First-principles data

Ti3Rh2Pt2 (C2/m), Zn substituting for Pt, 1 in 8 by DFT (r2SCAN) => lattice constant a 8.432 Å, lattice constant b 3.920 Å, lattice constant c 6.563 Å, mean distance from the doped site to its 12 nearest neighbours 2.778 Å, change in volume per atom -0.125 %